Simulation summary

According to DFT-r2SCAN, the (10-11) surface of Pd3B (P6322) (ending in Pd over Pd and Pd) has a work function of 4.47 eV.